Computed values

formula	system	method	remark	result
Be substituted at the Ta position in non-crystalline Ir45Ta55	mean over sites	PBEsol on r²SCAN geometries	not checked against measurements; a learned potential made the glass; only 2 sites gave a value; sites were chosen for an easy hop of the host's atom	binding energy to a neighbouring Ta vacancy (positive if they attract) -0.87 eV; barrier to hop into a neighbouring Ta vacancy 0.40 eV
Zn substituted at the Ta position in non-crystalline Ta4N	mean over sites	RPBE on r²SCAN geometries	not checked against measurements; a learned potential made the glass; sites were chosen for an easy hop of the host's atom	binding energy to a neighbouring Ta vacancy (positive if they attract) 0.03 eV; barrier to hop into a neighbouring Ta vacancy 0.38 eV; activation energy of the vacancy hop relative to Ta's own (barrier difference less binding) -0.46 eV
Ga on Ta's site in amorphous Ta50Si20N30	mean over sites	r2SCAN meta-GGA	not checked against measurements; a learned potential made the glass; sites were chosen for an easy hop of the host's atom	binding energy to a neighbouring Ta vacancy (positive if they attract) 0.18 eV
Ag substituted at the Ta position in non-crystalline Ta39Al14N47	mean over sites	r2SCAN meta-GGA	not checked against measurements; a learned potential made the glass; some hops differ from the host atom's; some hops don't start from their lowest state; only 2 sites gave a value; sites were chosen for an easy hop of the host's atom	binding energy to a neighbouring Ta vacancy (positive if they attract) -0.45 eV; activation energy of the vacancy hop relative to Ta's own (barrier difference less binding) -0.76 eV